Simulation summary

AgBiS2(11-20) (space group R-3m), 8.3 Å slab
functional: PBEsol+D3(BJ)
ionization energy: 5.22 eV